Simulation summary

Compound  Space group  Case  Theory  Remark  Result
Cs2SeCl6  Fm-3m, No. 225  (1 1 0) surface, t_film = 3.6 Å  r²SCAN  -  surface energy 0.14 J/m²
Hf3TaFe4  P4/mmm, No. 123  (1 1 0) surface, t_film = 6.5 Å  PET-OMat-S (machine-learned potential)  -  surface energy 2.17 J/m²
AgInS2  Pmn21  (100) surface, 10.3 Å film  BEEF-vdW  -  ionization energy 5.83 eV
Mg2SnSiP4  I-4  Ge substituting for Sn, 1 in 8  r²SCAN  -  lattice constant a 5.793 Å; lattice constant c 10.83 Å; mean distance from the doped site to its 4 nearest neighbours 2.356 Å; change in volume per atom -0.796 %
Co7Ga3  C2/m, No. 12  (0 1 0) surface, t_film = 8.1 Å  GGA-PBEsol  -  work function 4.92 eV
Al3In3P2As3Sb  Pmm2  -  GGA-PBEsol  -  bulk modulus 64 GPa
W2S3Se  Imm2, No. 44  neutral vacant selenium site (Va_Se), 24-atom cell, μ_i = μ_i(pure element)  HSE06+D3(BJ)  doubtful: it includes the strain energy of another functional's geometry  formation energy 3.66 eV
KTlAu2Te2  P-3m1, No. 164  -  optB88-vdW  -  density of states within about 0.4 eV of the Fermi level 0.057 states/eV per atom
HfNi2Si2  I4/mmm, No. 139  bismuth substitutional on hafnium (Bi_Hf), 1/5 substitution  vdW-DF2  -  density of states within about 0.4 eV of the Fermi level 0.527 states/eV per atom
Ta2FeIr2NiZn2  P-4m2  -  GGA-PBEsol  -  density of states within about 0.4 eV of the Fermi level 0.476 states/eV per atom
KLiCu2Cl4  I222  neutral Cl vacancy, 32-atom cell  MS1  -  computed gap between filled and empty levels 0.693 eV
Zr6Ga2Al  P-62m  (10-10) surface, 19.5 Å film  OFR2  doubtful: it includes the strain energy of another functional's geometry  surface energy 1.88 J/m²
MgY2Sc  P4/mmm, No. 123  (1 1 0) surface, t_film = 9.9 Å  r²SCAN  -  work function 3.06 eV
BaBOF3  P21/c, No. 14  germanium substitutional on boron (Ge_B), 1/8 substitution  DD-RSH-CAM  -  computed gap between filled and empty levels 5.206 eV; net spin moment of the cell 1 μB; largest spin moment on one atom 0.171 μB
V2Ti2O7  P-1, No. 2  (0 1 0) surface, t_film = 5.0 Å  LDA  -  largest spin moment on one atom 1.941 μB
GeSi6C  R3m, No. 160  (11-20) surface, t_film = 5.5 Å  BLYP  doubtful  density of states within about 0.2 eV of the Fermi level 0.283 states/eV per atom